Simulation summary

| compound | space group | functional | result |
|---|---|---|---|
| C12H14CuN4O5 | C2, monoclinic | r²SCAN+rVV10 | mean spins with what they induce (Cu) 1 μB |
| Rb2ScGaBr6 | R-3, rhombohedral | HSE06 | computed least direct gap 3.35 eV; computed band gap with spin-orbit coupling 3.33 eV |
| Sr2Pd2GaAl | Ibam | r2SCAN | field gradient Vzz (Sr) 1.84 ×10²¹ V/m²; field gradient's asymmetry (Sr) 0.05; quadrupole coupling size (Sr) 13.5 MHz; highest NQR line (Sr) 2.26 MHz; field gradient Vzz (Pd) 1.08 ×10²¹ V/m²; field gradient's asymmetry (Pd) 0.20 |
| NbPd2Pt | I4/mmm, tetragonal | r2SCAN | states at the Fermi level 0.49 per eV per atom |
| La2CoAuN | P4/mmm | r2SCAN | elastic constant (C11) 164 GPa; elastic constant (C12) 61.7 GPa; elastic constant (C13) 57.8 GPa; elastic constant (C33) 239 GPa; elastic constant (C44) 29.6 GPa; elastic constant (C66) 36.0 GPa |
| Y2MgAu3Al4 | P-4m2 | r2SCAN | nearest neighbours (Au–Al) 2.46 Å; nearest neighbours (Mg–Al) 2.67 Å; nearest neighbours (Y–Al) 3.22 Å |
| CsCl-type GdCd | - | r2SCAN | states at the Fermi level 0.57 per eV per atom |
| Sr2PtCu3Sb4 | P-4m2 | r2SCAN | interband ε2 (0.5 eV) 77; interband ε2 (0.75 eV) 54; interband ε2 (1 eV) 23; interband ε2 (1.25 eV) 9.4; interband ε2 (1.5 eV) 5.9; interband ε2 (2 eV) 7.0 |
| Ti2MoGe2 | P4/mbm | r2SCAN | permittivity at 633 nm (ε1) 5.3; permittivity at 633 nm (ε2) 19 |
| InCl3 | R-3 | HSE06 | computed least direct gap 5.05 eV; computed band gap with spin-orbit coupling 5.03 eV |
| CrPS3 | Pnma | HSE06 | computed band gap 1.38 eV |
| Rb6PbBr8 | R-3, rhombohedral | r²SCAN+rVV10 | electron mass (in the ab plane) 2.2 m_e; electron mass (along c) 2.6 m_e |